NbOBr₂I in C2/m by r2SCAN+D3(BJ) → mean interatomic distance between niobium and its 2 nearest neighbouring atoms 1.923 Å